First-principles data

Task: estimate the r²SCAN result for SrLaMg2 [P4/mmm].
Answer: mean Bader charge (Sr) 1.14 e, mean Bader charge (La) 0.63 e and mean Bader charge (Mg) -0.88 e